First-principles data

RPBE predicts that an antimony dopant on a tantalum site (site 4 of 4) in Ta2NbN3 [P3, #143] (25% Sb) has an electronic density of states near the Fermi level (within about 0.4 eV) of 0.300 states/eV per atom.
LDA gives Co substituting for Cu in NiCu [P-6m2] (8.33% Co) an electronic density of states near the Fermi level (within about 0.4 eV) of 1.130 states/eV per atom, a spin polarization ratio near the Fermi energy of -31.65 % and a net spin magnetization integrated over the cell of 4.6 Bohr magnetons.